Within r2SCAN+rVV10, Al2Ba3As4 [C2/c] is found to have an elastic constant (C11) of 79.3 GPa, an elastic constant (C12) of 21.8 GPa, an elastic constant (C13) of 33.6 GPa, an elastic constant (C22) of 102 GPa, an elastic constant (C23) of 25.1 GPa and an elastic constant (C33) of 63.8 GPa.
Within r2SCAN, Co3MnZrSc [R3m] is found to have a resistivity times mean free path along worst axis of 15.2 ×10⁻¹⁶ Ω m² and a spin polarisation of current of 24 %.
Ca2ZrMoO6 [P21/c] was studied in r2SCAN+U, where its hole mass (along b) equals 5.0 m_e, its hole mass (at 17° from a) equals 5.3 m_e and its hole mass (at 17° from the normal to the ab plane) equals 18 m_e.
Ag3Hf2 [P4/nmm] was studied in r2SCAN, where its states at Fermi level with spin-orbit coupling equals 0.25 per eV per atom.
Within r2SCAN+rVV10, ScHgKCl6 [P-31c] is found to have a band centre from the valence band top (filled shells, Cl 3p) of -1.50 eV.
VNiF6 [P-1] was studied in r2SCAN+U, where its mean spins with what they induce (Ni) equals 2 μB and its mean spins with what they induce (V) equals 1 μB.
Hf2Al3 [Fdd2] was studied in r2SCAN, where its bulk modulus equals 122 GPa.
Within r2SCAN, Ag4Y3La [P4/mmm] is found to have an electrons per atom (filled shells, La 5d) of 2.3, a band centre from the Fermi level (filled shells, La 5d) of -1.59 eV, an electrons per atom (filled shells, La 4f) of 0.1, a band centre from the Fermi level (filled shells, La 4f) of -1.39 eV, an electrons per atom (filled shells, Y 4d) of 2.1 and a band centre from the Fermi level (filled shells, Y 4d) of -1.90 eV.
Within r2SCAN, BiSnNb [Fddd] is found to have a permittivity at 633 nm (ε1) of 9.0 and a permittivity at 633 nm (ε2) of 27.
Within r2SCAN, In2ZnPd3 [P4/mmm] is found to have a shear modulus of 36.0 GPa, a Young's modulus of 99.6 GPa, a Poisson ratio of 0.38, a density of 10.5 g/cm³, a hydrostatic bulk modulus of 142 GPa and a universal anisotropy index of 3.1.
Within r2SCAN + SOC, InLiSe2 [R-3m] is found to have a valence spin splitting of 0.00 meV, a valence spin splitting coefficient α of 0.00 eV Å, a conduction spin splitting of 0.00 meV and a conduction spin splitting coefficient α of 0.00 eV Å.
Sc12Ni5Ga [Immm] was studied in r2SCAN, where its absorption of a small sphere in water (400 to 700 nm) equals 18 μm²/μm³ and its absorption of a small sphere in water (700 to 1350 nm) equals 5.2 μm²/μm³.